{"compound": "Cu2GaAlO4", "space_group": "P-3m1, No. 164", "system": "neutral missing Ga atom (V_Ga), 32-atom cell", "method": "AM05", "total spin magnetic moment of the cell [Bohr magnetons]": 3, "maximum spin magnetic moment on a single atom [Bohr magnetons]": 0.292}
{"compound": "Cd2In2O5", "space_group": "P-3m1, No. 164", "system": "sheet, 2 layers", "method": "PBE+D4", "electron affinity (EA) [eV]": 7.19}
{"compound": "LaPt2GeSi", "system": "(010) film, about 11 Å thick ({100} on the underlying tetragonal axes)", "method": "BLYP", "calculated bandgap [eV]": 0.00}
{"compound": "Heusler LiAg2Sn", "system": "(110) slab, 9.3 Å film", "method": "PBEsol", "work function Φ [eV]": 4.19}
{"compound": "Ge5Sn", "space_group": "P3m1", "system": "neutral Ge vacancy (site 4 of 5), 24-atom cell, Sn-rich", "method": "PW91", "remark": "doubtful: it includes the strain energy of another functional's geometry", "formation energy [eV]": 1.85}
{"compound": "MgMnMo2N4", "space_group": "P-3m1, No. 164", "system": "(11-20) slab, 5.7 Å film", "method": "HSE03", "maximum spin magnetic moment on a single atom [Bohr magnetons]": 3.292}
{"compound": "tantala (Ta2O5)", "space_group": "Pmmn, No. 59", "system": "Mo-on-Ta substitution (Mo_Ta), 12.5% Mo", "measured": "Ta2O5 (phase not stated): band gap 4.0 eV (n-type)", "method": "HSEsol", "remark": "doubtful", "calculated largest gap near EF [eV]": 1.598, "total spin magnetic moment of the cell [Bohr magnetons]": 1, "maximum spin magnetic moment on a single atom [Bohr magnetons]": 0.868}
{"compound": "ordered LuSe0.5S0.5", "space_group": "P4/mmm, No. 123", "method": "PBEsol+D3(BJ)", "average DOS within approximately ±0.4 eV of the Fermi level [states/eV per atom]": 0.428}
{"compound": "rutile zinc fluoride", "system": "(001) slab, 6.3 Å film", "method": "LDA", "surface formation energy [J/m²]": 1.08}
{"compound": "CoCuSi2", "space_group": "Pmn21, No. 31", "system": "(100) slab, 8.5 Å film", "method": "PBEsol", "surface formation energy [J/m²]": 1.97}
{"compound": "ordered Si0.5Ge0.5", "space_group": "Cm, No. 8", "system": "neutral missing Ge atom (V_Ge) (site 6 of 6), 36-atom cell, Ge-rich", "method": "MACE-MPA-0 (machine-learned potential)", "formation energy [eV]": 2.61}
{"compound": "Na2Cd3SeS3", "space_group": "R3m, No. 160", "method": "PET-OMAD-S (machine-learned potential)", "bulk modulus K [GPa]": 39}
{"compound": "aluminum nitride (AlN)", "system": "neutral missing N atom (V_N), 48-atom cell", "measured": "undoped AlN (hexagonal, P63mc): band gap 6.28 eV (0 K)", "method": "HSE06@PBE", "calculated largest gap near EF [eV]": 3.178, "calculated ε(lowest unoccupied) − ε(highest occupied) [eV]": 0.872, "total spin magnetic moment of the cell [Bohr magnetons]": 1, "maximum spin magnetic moment on a single atom [Bohr magnetons]": 0.109}
{"compound": "In3GaTeSe3", "space_group": "Cm, No. 8", "system": "sheet, 2 layers", "method": "PBE+D3(BJ)", "calculated bandgap [eV]": 0.99}
{"compound": "ordered Ta0.5Nb0.5C", "space_group": "P-6m2, No. 187", "method": "PBE", "mean atomic volume [Å³ per atom]": 13.2}
{"compound": "TaWSe4", "system": "Sb-on-W substitution (Sb_W) in a sheet, 16.7% Sb", "method": "PBE", "work function Φ [eV]": 5.27}
{"compound": "RuO2", "space_group": "P42/mnm", "system": "(001) surface, 4.6 Å film", "method": "PBEsol", "surface formation energy [J/m²]": 2.31}
{"compound": "Co3Ir", "space_group": "P63/mmc, No. 194", "system": "(0001) slab, 8.2 Å film", "method": "PBEsol", "remark": "doubtful: it includes the strain energy of another functional's geometry", "surface formation energy [J/m²]": 2.60}
{"compound": "ScGaZnO4", "space_group": "R3m, No. 160", "system": "Pb-on-Sc substitution (Pb_Sc), 1 in 4", "method": "HSE06", "remark": "doubtful", "total spin magnetic moment of the cell [Bohr magnetons]": 0.500, "maximum spin magnetic moment on a single atom [Bohr magnetons]": 0.120}
{"compound": "cesium hexaiodostannate double perovskite", "system": "(111) slab, 20.9 Å film", "measured": "Cs2SnI6 (Fm-3m): ionisation energy 5.92 eV (approximate value, X-ray photoelectron spectroscopy)", "method": "PBE+D3", "ionization potential (IP) [eV]": 5.70}
{"compound": "ordered CaSn0.5Ge0.5", "system": "(010) film, about 9 Å thick (on the ordered crystal's own axes), with Ba for the outermost Ca", "method": "PBEsol", "average DOS within approximately ±0.2 eV of the Fermi level [states/eV per atom]": 0.656}
{"compound": "Mg2SnZn3S3Se3", "space_group": "P31m, No. 157", "system": "(10-10) slab, 18.1 Å film", "method": "PBE", "electron affinity (EA) [eV]": 3.50}
{"compound": "BaPbH6", "space_group": "R-3m, No. 166", "system": "(11-20) slab, 3.6 Å film", "method": "WC", "remark": "doubtful: it includes the strain energy of another functional's geometry", "surface formation energy [J/m²]": 0.32}
{"compound": "CrFeTe2", "space_group": "Imm2, No. 44", "system": "(010) slab, 11.4 Å film", "method": "AM05", "work function Φ [eV]": 4.35}